{"compound": "cesium ruthenium arsenide (CsRu2As2)", "space_group": "No. 139", "system": "(101)-oriented surface, thickness t = 15.5 Å", "method": "r2SCAN+D3(BJ)-ATM", "calculated E_gap [eV]": 0.00}
{"compound": "lead cadmium tin sulfide (Pb2CdSn3S6)", "space_group": "No. 2", "system": "V_Sn⁰ (5-fold site), 36-atom simulation cell, with respect to the elemental phases", "method": "PET-OMat-S (machine-learned potential)", "formation energy [eV]": 1.01}
{"compound": "Mg-Au-Cu compound Mg4Au3Cu", "space_group": "No. 166", "method": "MACE-MPA-0 (machine-learned potential)", "lowest zone-centre optic mode frequency (negative when imaginary) [1/cm]": 48.72}
{"compound": "HfSeH2", "space_group": "R-3m", "system": "neutral Li interstitial, 32-atom cell", "method": "HSE06+D3(BJ)", "calculated largest eigenvalue gap in the neighborhood of the Fermi level [eV]": 1.290, "calculated energy separation between the highest filled and lowest empty states [eV]": 0.000}
{"compound": "tetragonal AgInSe2", "method": "SevenNet-0 (machine-learned potential)", "enthalpy of formation [eV per atom]": -0.43, "lab value": "formation enthalpy -241.8 kJ/mol"}
{"compound": "MgRh6SiAs3", "space_group": "No. 187", "system": "Si_As⁰, 33-atom simulation cell, with respect to the elemental phases", "method": "PBEsol", "formation energy [eV]": -0.72}
{"compound": "titanium gold nitride (Ti3AuN2)", "space_group": "No. 194", "system": "Ti_Au⁰, 48-atom simulation cell, with respect to the elemental phases", "method": "PBEsol", "formation energy [eV]": 0.18}
{"compound": "zirconium titanium nickel silicide (Zr2Ti5NiSi8)", "space_group": "No. 6", "system": "V_Zr⁰ (5-fold site), 32-atom simulation cell, with respect to the elemental phases", "method": "GAM", "remark": "doubtful: it includes the strain energy of another functional's geometry", "formation energy [eV]": 5.66}
{"compound": "AgIBr2", "space_group": "No. 12", "system": "(100)-oriented surface, thickness t = 3.7 Å", "method": "r2SCAN", "mean nearest-neighbour distance [angstrom]": 2.748, "geometric slab thickness excluding atomic radii [angstrom]": 2.096, "separation of the closest pair of atoms [angstrom]": 2.736}
{"compound": "Au-Cu-Li-Zn compound Au4Cu2Li2Zn", "space_group": "No. 12", "method": "PET-OMAD-S (machine-learned potential)", "B0 [GPa]": 111}
{"compound": "platinum palladium nickel germanide (PtPd2Ni5Ge8)", "space_group": "No. 6", "system": "Ru_Pd (next to 6 Ge, 2 Ni and 2 Pt), on 1 of 4 sublattice sites", "method": "vdW-DF3-opt2", "mean density of states in a window of roughly ±0.4 eV centred on EF [states/eV per atom]": 0.327}
{"compound": "Ga2PSb", "space_group": "No. 8", "system": "(010)-oriented surface, thickness t = 6.1 Å", "method": "r2SCAN", "calculated E_gap [eV]": 0.42}